DFT results

V36Ga11BC12 (Pmm2, #25), non-spin-polarized by DFT-r2SCAN -> D_calc 6.46 g/cc, atomisation energy per atom 5.44 eV/atom, electronic DOS g(EF) 0.532 per eV per atom
CsCuNpS3 (Cmcm, #63) by DFT-r2SCAN -> D_calc 5.52 g/cc, energy above the convex hull of competing phases -123 meV per atom, atomisation energy per atom 4.53 eV/atom
CoSiTe (P21/c, #14) by r²SCAN+rVV10 -> D_calc 7.04 g/cc, energy above the convex hull of competing phases 163 meV per atom, atomisation energy per atom 4.26 eV/atom
CaAl2P2 (P63/mmc, #194) by r²SCAN+rVV10 -> D_calc 2.44 g/cc, energy above the convex hull of competing phases 24 meV per atom, atomisation energy per atom 4.25 eV/atom
YInS2 (R-3m, #166) by DFT-r2SCAN -> D_calc 4.32 g/cc, energy above the convex hull of competing phases 58 meV per atom, atomisation energy per atom 4.73 eV/atom
Cs10Si4Te3 (R3m) by DFT-r2SCAN -> D_calc 3.68 g/cc, energy above the convex hull of competing phases 27 meV per atom, atomisation energy per atom 2.61 eV/atom
Co27Ag20Ge25Si (P-62m) by DFT-r2SCAN -> D_calc 8.72 g/cc, energy above the convex hull of competing phases 78 meV per atom, atomisation energy per atom 3.93 eV/atom, electronic DOS g(EF) 0.33 per eV per atom
Cs2MgAuAs (Cmcm, #63) by DFT-r2SCAN -> D_calc 5.44 g/cc, atomisation energy per atom 2.50 eV/atom
Pd7Al12 (Pm, #6) by DFT-r2SCAN -> D_calc 5.69 g/cc, energy above the convex hull of competing phases 44 meV per atom, atomisation energy per atom 4.48 eV/atom, electronic DOS g(EF) 0.28 per eV per atom
PbBi6O4(PO4)4 (P-1, #2) by DFT-r2SCAN -> D_calc 7.38 g/cc, energy above the convex hull of competing phases -23 meV per atom, atomisation energy per atom 4.75 eV/atom
HfRu8Si7 (Pm-3m, #221) by revTPSS -> D_calc 9.57 g/cc, electronic DOS g(EF) 0.17 per eV per atom
Ni7Al2O10 (P-1, #2) by r²SCAN+U -> D_calc 5.92 g/cc, energy above the convex hull of competing phases 57 meV per atom
K2ZnZrSeS3 (Cm, #8) by DFT-r2SCAN -> D_calc 3.50 g/cc, energy above the convex hull of competing phases 32 meV per atom
CaZrN2 (R-3m, #166) by DFT-r2SCAN -> D_calc 4.98 g/cc, energy above the convex hull of competing phases -159 meV per atom, atomisation energy per atom 6.10 eV/atom
Zr3Tl2B4 (P-6m2, #187) by DFT-r2SCAN -> D_calc 8.96 g/cc, atomisation energy per atom 5.81 eV/atom, electronic DOS g(EF) 0.37 per eV per atom
WCo2Be (Fm-3m) by DFT-r2SCAN -> D_calc 11.37 g/cc, energy above the convex hull of competing phases 92 meV per atom, atomisation energy per atom 5.33 eV/atom, electronic DOS g(EF) 0.20 per eV per atom
AgFeO3 (Pnma, #62) by r²SCAN+U -> D_calc 6.14 g/cc, energy above the convex hull of competing phases 59 meV per atom
GeW2Si3O14 (P2, #3) by DFT-r2SCAN -> D_calc 4.05 g/cc, energy above the convex hull of competing phases 66 meV per atom, atomisation energy per atom 6.17 eV/atom
MoB2O6 (P2/c) by DFT-r2SCAN -> D_calc 3.13 g/cc, energy above the convex hull of competing phases 38 meV per atom, atomisation energy per atom 6.19 eV/atom
Zr5Ta4C5N4 (R-3m, #166) by DFT-r2SCAN -> D_calc 10.18 g/cc, energy above the convex hull of competing phases 79 meV per atom, atomisation energy per atom 7.75 eV/atom, electronic DOS g(EF) 0.25 per eV per atom
Nd2Te3O12 (P-3m1, #164) by DFT-HSE06 -> D_calc 5.13 g/cc, energy above the convex hull of competing phases -5 meV per atom
HgBeF4 (I41/a) by DFT-r2SCAN -> D_calc 7.07 g/cc, energy above the convex hull of competing phases 8 meV per atom, atomisation energy per atom 3.85 eV/atom
PdSnS (Pca21, #29) by DFT-r2SCAN -> D_calc 7.25 g/cc, energy above the convex hull of competing phases -36 meV per atom, atomisation energy per atom 3.96 eV/atom
BiAlSn6O16 (Cm, #8) by DFT-r2SCAN -> D_calc 7.01 g/cc, energy above the convex hull of competing phases 35 meV per atom, atomisation energy per atom 4.81 eV/atom
wurtzite beryllium monoxide by r²SCAN+rVV10 -> D_calc 3.04 g/cc, atomisation energy per atom 6.39 eV/atom; vs measured: density = 3000 kg/m³ (300 K), cohesive energy = 1175 kJ/mol (atomization energy of the solid, per formula unit)
magnesium indium telluride (MgIn2Te4) (I-4, #82) by DFT-PBEsol -> D_calc 5.25 g/cc, energy above the convex hull of competing phases -7 meV per atom; vs measured: MgIn2Te4 (β-Cu2HgI4 type, I-42m): density = 5.39 g/cm³
SrAl2Ge2 (P-3m1, #164) by DFT-r2SCAN -> D_calc 4.12 g/cc, energy above the convex hull of competing phases -121 meV per atom, atomisation energy per atom 3.84 eV/atom, electronic DOS g(EF) 0.05 per eV per atom
Pt9As8 (Fm-3m, #225) by r²SCAN+rVV10 -> D_calc 11.81 g/cc, energy above the convex hull of competing phases 114 meV per atom, atomisation energy per atom 4.99 eV/atom, electronic DOS g(EF) 0.36 per eV per atom
chalcopyrite InAlAs2 by r²SCAN+rVV10 -> D_calc 4.81 g/cc, energy above the convex hull of competing phases 0 meV per atom, atomisation energy per atom 3.61 eV/atom
Ti2TaAl9 (I4/mmm, #139) by DFT-r2SCAN -> D_calc 4.58 g/cc, energy above the convex hull of competing phases 4 meV per atom, electronic DOS g(EF) 0.26 per eV per atom
Ti5Ru8Ge3 (Pm-3m, #221) by DFT-r2SCAN -> D_calc 9.41 g/cc, energy above the convex hull of competing phases 6 meV per atom, atomisation energy per atom 6.12 eV/atom
FeAlB (Cmcm, #63) by DFT-r2SCAN -> D_calc 5.16 g/cc, atomisation energy per atom 5.00 eV/atom, electronic DOS g(EF) 0.229 per eV per atom